SnP2O6F2 [P-3] by r2SCAN+rVV10 and r2SCAN => strongest IR peak position 1121 cm⁻¹, IR intensity of the most intense mode 4124 km/mol, ΣI_IR 6752 km/mol, ωLO,max 1248 cm⁻¹
Mg6FeVO8 [Cmmm] by HSE06 hybrid DFT => optical permittivity ε_opt 3.48, n 1.86, birefringence 0.018, normal-incidence reflectivity from ε∞ 0.091, electronic polarizability 16.5 Å³ per formula unit